Simulation summary

With LDA, we obtain for a neutral Sr-on-Mg antisite in SrMg2Rh2 (P4/mbm) (30-atom cell) a near-Fermi-level density of states (DOS, window half-width ≈ 0.4 eV) of 0.463 states/eV per atom.